Simulation summary

formula	symmetry	case	theory	remark	result
a-In-Zn-O (cation ratio In:Zn = 1:2)	-	Zn atom (bonded to 4 O; 2.45 Å from the defect) at interstitial H (charge +1; as a hydroxyl; nearest metals Zn at 2.3 Å, Zn at 2.4 Å, Zn at 2.5 Å, In at 2.6 Å and Zn at 2.7 Å)	HSE06 on r2SCAN geometries	such values missed their lab check; a learned potential made the glass; includes a lasting rearrangement of the glass	⁶⁷Zn C_Q 14.6 MHz
4H-SiC	P6_3mc	defect pair of vanadium incorporated on the Si sublattice and F incorporated on the C sublattice, 4H polytype, charge -1, Cs symmetry	RPBE at r2SCAN's lattice	-	length of the defect's F-Si bond 1.642 Å